Calculated properties

r2SCAN predicts that SrGa₂O(BO₃)₂ (space group R3̄c) has a calculated band gap of 4.6 eV.
DD-RSH-CAM with spin-orbit coupling gives Na2Y2(PO4)2(SO4) (space group Cc) a calculated band gap of 9.6 eV.
HSE06 predicts that Li7NbO6 (space group R3) has a calculated band gap of 5.4 eV.
r2SCAN predicts that Sr5Ag2 (space group C2/c) has a calculated band gap of 0.0 eV.
HSE06 gives MnGaSi (space group I4mm) a calculated band gap of 1.9 eV.
r2SCAN gives Gd₂ZrO₅ (space group Cmcm) a calculated band gap of 4.3 eV.
DD-r2SCANH with spin-orbit coupling gives KCu₂VS₄ (space group Ama2) a calculated band gap of 2.5 eV.
HSE06 gives Ga₄SiO₈ (space group C2/m) a calculated band gap of 4.6 eV.
an optimally tuned hybrid with spin-orbit coupling gives stannite Cu2ZnSiTe4 (space group I-42m) a calculated band gap of 0.9 eV. Experiment gives Cu2ZnSiTe4 (I-42m) a band gap of 1.47 eV (tetragonal).
HSE06 predicts that KLiZnP2O7 (space group P21/c) has a calculated band gap of 6.5 eV.
r2SCAN predicts that TiZn (space group Fd3̄m) has a calculated band gap of 0.0 eV.
GW (G0W0@r2SCAN) predicts that YMoN₃ (space group C2/c) (start: r²SCAN) has a calculated band gap of 3.1 eV.
r2SCAN predicts that ordered In₀.₅Al₀.₅P (space group P4̄m2) has a calculated band gap of 1.9 eV. In the lab, In0.5Al0.5P (alloy, F-43m) shows a smallest direct gap of 2.61 eV (film, 6e+17 carriers per cm³, p-type cladding layer in laser structure, photoreflectance).
HSE06 gives K₃GdBr₆ (space group C2) a calculated band gap of 5.5 eV.
HSE06 predicts that CsLaMgTe₃ (space group Cmcm) has a calculated band gap of 2.5 eV.
r2SCAN+rVV10 gives Ge₃As₂Te₆ (space group R3̄m) a calculated band gap of 0.2 eV.
PBEsol gives Hf4BN2 (space group Cmcm) a calculated band gap of 0.0 eV.
DD-r2SCANH with spin-orbit coupling predicts that LiBa2ReN4 (space group P21/m) has a calculated band gap of 3.4 eV.
PBEsol predicts that layered perovskite Sr2RuO4 (space group I4/mmm) has a calculated band gap of 0.0 eV.
r2SCANh predicts that YCu₁₆In₇Al₈Se₁₆S₁₆ (space group P1) has a calculated band gap of 1.7 eV.
HSE06 gives Ge2Te3 (space group C2/c) a calculated band gap of 1.2 eV.
r2SCAN predicts that La₃Ni (space group Pnma) has a calculated band gap of 0.0 eV.
HSE06 gives Ge₂Nb₂O₇ (space group P2₁) a calculated band gap of 2.7 eV.
G0W0 with spin-orbit coupling predicts that CaHg₂Te₃ (space group Cc) has a calculated band gap of 0.8 eV.